* TiW2Re in No. 71, (015) facet: PBEsol surface energy γ 3.68 J/m^2
* NaSr17Cu18P18 in No. 164, (20-21) facet: r2SCAN surface energy γ 1.04 J/m^2
* WC-type RuB, (21-30) facet: r2SCAN surface energy γ 3.11 J/m^2
* α-Sr2V2O7 in P-1, (100) surface: r2SCAN surface energy γ 0.50 J/m^2
* GdScO3 in No. 62, (001) facet: r2SCAN surface energy γ 1.46 J/m^2
* LaMg8Al4 in I4/mmm, (100) surface: r2SCAN surface energy γ 0.78 J/m^2
* LiNd2RuO6 in No. 14, (100) facet: r2SCAN surface energy γ 1.17 J/m^2
* Bi2MgS4 in No. 227, (110) facet: r2SCAN+rVV10 surface energy γ 0.54 J/m^2
* Sr4Hf3TiO12 in No. 229, (100) facet: r2SCAN+rVV10 surface energy γ 1.40 J/m^2
* MgNbFe4 in No. 216, (111) facet: r2SCAN surface energy γ 2.14 J/m^2
* Sc16Ge7BSe32 in No. 215, (100) facet: r2SCAN surface energy γ 0.31 J/m^2
* D03 TaW3, (211) facet: r2SCAN surface energy γ 3.67 J/m^2